Pd5Ga6 (space group #71) by r²SCAN => reflectance at 450 nm 52 %, reflectance at 550 nm 58 %, reflectance at 633 nm 62 %, reflectance at 650 nm 64 %
Gd2RuPt (space group #123) by r²SCAN => reflectance at 450 nm 46 %, reflectance at 550 nm 54 %, reflectance at 633 nm 56 %, reflectance at 650 nm 56 %
Ca2YPt (space group #99) by r²SCAN => reflectance at 450 nm 46 %, reflectance at 550 nm 63 %, reflectance at 633 nm 69 %, reflectance at 650 nm 69 %
MgHfRhPd (space group #216) by r²SCAN => reflectance at 450 nm 38 %, reflectance at 550 nm 36 %, reflectance at 633 nm 47 %, reflectance at 650 nm 51 %
LaPdSb (space group #194) by r2SCAN+rVV10 => reflectance at 450 nm 39 %, reflectance at 550 nm 43 %, reflectance at 633 nm 51 %, reflectance at 650 nm 52 %
CrB-type TiB by r²SCAN => reflectance at 450 nm 42 %, reflectance at 550 nm 42 %, reflectance at 633 nm 47 %, reflectance at 650 nm 48 %
Sc3Au2Ga3 (space group #63) by r²SCAN => reflectance at 450 nm 45 %, reflectance at 550 nm 45 %, reflectance at 633 nm 51 %, reflectance at 650 nm 52 %
PtIr2Te6 (space group C2/m) by r2SCAN+rVV10 => reflectance at 450 nm 54 %, reflectance at 550 nm 49 %, reflectance at 633 nm 47 %, reflectance at 650 nm 47 %